Simulation summary

HSE06 hybrid DFT run on diamond cubic Si (Fd-3m), B on Si's site next to interstitial C, net spin 0 μB at charge +1 and 1 μB at charge 0 (remark: from an extrapolated curve; such values missed their lab check) finished: relaxation energy (charge 0, from the geometry of charge +1) = 1.58 eV
DD-r²SCAN run on theta-Al2O3 (C2/m), N on O's site, on the O site with 4 Al neighbours at a mean 1.93 Å, net spin 1 μB at charge 0 and 0 μB at charge -1, in a metastable form at charge 0 (remark: such values missed their lab check) finished: relaxation energy (charge 0, from the geometry of charge -1) = 1.67 eV, Huang Rhys factor (charge 0, from the geometry of charge -1) = 28, effective phonon energy (charge 0, along the 0/-1 configuration coordinate) = 54 meV, relaxation energy (charge -1, from the geometry of charge 0) = 1.86 eV, Huang Rhys factor (charge -1, from the geometry of charge 0) = 26, effective phonon energy (charge -1, along the 0/-1 configuration coordinate) = 66 meV
HSE06 hybrid DFT run on alpha-quartz SiO2 (P3221), Al on Si's site next to Sn on Si's site, net spin 2 μB at charge +1 and 1 μB at charge 0, in a metastable form at charge 0 (remark: from an extrapolated curve; such values missed their lab check) finished: relaxation energy (charge +1, from the geometry of charge 0) = 0.96 eV, Huang Rhys factor (charge +1, from the geometry of charge 0) = 37